Computed values

crystal  symmetry  case  functional  remark  result
Sc$_5$CSe$_4$  I4/m  neutral native carbon interstitial, 30 atoms per supercell  GGA-PBEsol  -  D(E) averaged from about 0.4 eV below to about 0.4 eV above E$_F$ 0.408 states/eV per atom
V$_2$PdAu$_5$  I4/mmm  -  GGA-PBEsol  -  D(E) averaged from about 0.4 eV below to about 0.4 eV above E$_F$ 1.051 states/eV per atom; electron spin polarization in an energy window around E$_F$ 68.65 %; Γ-point frequency of the computational cell's topmost phonon branch 202.8 1/cm; highest spin moment of any atom 2.523 Bohr magnetons
Sc2Rh4ZnGa  P4/mmm  -  MS-B86bl  -  D(E) averaged from about 0.4 eV below to about 0.4 eV above E$_F$ 0.322 states/eV per atom
B11 TiAu  P4/nmm  germanium incorporated on the gold sublattice, 1-in-16 replacement  HSE  -  D(E) averaged from about 0.4 eV below to about 0.4 eV above E$_F$ 0.358 states/eV per atom
PdSn$_5$  Fmmm  cobalt incorporated on the palladium sublattice, 1-in-4 replacement  r2SCAN+rVV10  -  D(E) averaged from about 0.4 eV below to about 0.4 eV above E$_F$ 0.466 states/eV per atom
CoNi$_3$B$_4$  Pm  -  rev-vdW-DF2  -  D(E) averaged from about 0.4 eV below to about 0.4 eV above E$_F$ 0.474 states/eV per atom
Zr$_3$TiIn$_3$Se$_8$  R$\bar{3}$m  neutral selenium-on-zirconium antisite defect, 30 atoms per supercell  GGA-PBEsol  -  D(E) averaged from about 0.4 eV below to about 0.4 eV above E$_F$ 0.377 states/eV per atom
MoTaS4  P-6m2  As substituting for S (next to 3 Mo), 1 in 16  rev-vdW-DF2  -  D(E) averaged from about 0.4 eV below to about 0.4 eV above E$_F$ 0.518 states/eV per atom
Ti$_3$Nb$_2$Al$_2$C$_3$  R3m  -  mTASK  -  D(E) averaged from about 0.4 eV below to about 0.4 eV above E$_F$ 0.295 states/eV per atom
BaMo6Te8  R-3  -  LDA  doubtful: the average over energy may be far from the value at the Fermi level itself, and can even change the other way  D(E) averaged from about 0.4 eV below to about 0.4 eV above E$_F$ 0.340 states/eV per atom
LaYBi$_2$  R$\bar{3}$m  germanium incorporated on the bismuth sublattice, 1-in-14 replacement  r2SCAN+SOC  -  D(E) averaged from about 0.4 eV below to about 0.4 eV above E$_F$ 0.206 states/eV per atom
Ba$_4$SrGaAl$_5$  P$\bar{6}$m2  neutral aluminum-site vacancy (6-fold site), 33 atoms per supercell  BEEF-vdW  -  D(E) averaged from about 0.4 eV below to about 0.4 eV above E$_F$ 0.700 states/eV per atom
Sc7BCl12  R-3  -  r2SCAN+D3(BJ)-ATM  -  D(E) averaged from about 0.4 eV below to about 0.4 eV above E$_F$ 0.441 states/eV per atom
NiBiTe  P3m1  phosphorus incorporated on the bismuth sublattice, 1-in-9 replacement  MVS  -  D(E) averaged from about 0.4 eV below to about 0.4 eV above E$_F$ 0.423 states/eV per atom
NbRhCoGa  I$\bar{4}$m2  -  HSE12s  -  D(E) averaged from about 0.4 eV below to about 0.4 eV above E$_F$ 0.129 states/eV per atom
W$_2$MoN$_3$  C2  -  BEEF-vdW  -  D(E) averaged from about 0.4 eV below to about 0.4 eV above E$_F$ 0.560 states/eV per atom
Cd$_4$SnS$_4$Se  R3m  -  r²SCAN  -  D(E) averaged from about 0.4 eV below to about 0.4 eV above E$_F$ 0.074 states/eV per atom
CuAl$_5$  P$\bar{6}$m2  -  r²SCAN  -  D(E) averaged from about 0.4 eV below to about 0.4 eV above E$_F$ 0.383 states/eV per atom
Y$_3$RhSi$_3$  P$\bar{1}$  -  SOGGA11  -  D(E) averaged from about 0.4 eV below to about 0.4 eV above E$_F$ 0.580 states/eV per atom
TaPd$_3$  P2$_1$/m  nickel incorporated on the palladium sublattice (site 4 of 4), 1-in-24 replacement  r²SCAN  -  D(E) averaged from about 0.4 eV below to about 0.4 eV above E$_F$ 0.411 states/eV per atom
LaNi8P2  C2/m  -  optB88-vdW  -  D(E) averaged from about 0.4 eV below to about 0.4 eV above E$_F$ 0.780 states/eV per atom
MgAg12Sn3  P4/mmm  neutral Ag vacancy (site 1 of 5), 32-atom cell  r2SCAN-L  -  D(E) averaged from about 0.4 eV below to about 0.4 eV above E$_F$ 0.332 states/eV per atom
YIn$_2$SnSe$_4$  P2/m  antimony incorporated on the tin sublattice, 1-in-4 replacement  HISS  -  D(E) averaged from about 0.4 eV below to about 0.4 eV above E$_F$ 0.177 states/eV per atom
YPb$_3$  Pm$\bar{3}$m  -  r²SCAN  doubtful  D(E) averaged from about 0.4 eV below to about 0.4 eV above E$_F$ 0.488 states/eV per atom
Sr$_2$Rh$_4$InAs$_3$  P$\bar{4}$m2  neutral rhodium-site vacancy (site 2 of 3), 30 atoms per supercell  GGA-PBEsol  -  D(E) averaged from about 0.4 eV below to about 0.4 eV above E$_F$ 0.593 states/eV per atom
BaIr$_2$Ga$_9$  P6/mmm  -  LDA  -  D(E) averaged from about 0.4 eV below to about 0.4 eV above E$_F$ 0.215 states/eV per atom
V$_3$Cu$_2$  Fmmm  -  vdW-DF-cx  -  D(E) averaged from about 0.4 eV below to about 0.4 eV above E$_F$ 0.772 states/eV per atom
NbSe$_2$  P6$_3$/mmc  bismuth incorporated on the selenium sublattice (site 2 of 2), 1-in-32 replacement  rev-vdW-DF2  doubtful: the cells may differ in a second way, such as a distortion that only some of them made, so their differences needn't come from the stated change  D(E) averaged from about 0.4 eV below to about 0.4 eV above E$_F$ 0.625 states/eV per atom
Ti$_6$V$_7$  R$\bar{3}$m  neutral titanium-site vacancy (15-fold site), 52 atoms per supercell  HSE  -  D(E) averaged from about 0.4 eV below to about 0.4 eV above E$_F$ 1.201 states/eV per atom
Pt$_3$NiAl$_4$  P4/mmm  -  GGA-PBEsol  -  D(E) averaged from about 0.4 eV below to about 0.4 eV above E$_F$ 0.399 states/eV per atom
Ti$_5$Pt  P2/m  -  WC  -  D(E) averaged from about 0.4 eV below to about 0.4 eV above E$_F$ 1.339 states/eV per atom
MnIn$_2$SnO$_6$  R$\bar{3}$  -  N12  not the ground state  D(E) averaged from about 0.4 eV below to about 0.4 eV above E$_F$ 0.168 states/eV per atom; electron spin polarization in an energy window around E$_F$ 94.68 %; highest spin moment of any atom 4.403 Bohr magnetons